Computed values

[r²SCAN] NiB₃ [No. 62]: volume per atom = 7.7 Å³/atom
[r2SCAN+U+rVV10] ZnFeOCl₃ [No. 14]: net magnetic moment μ = 0.00 μB per atom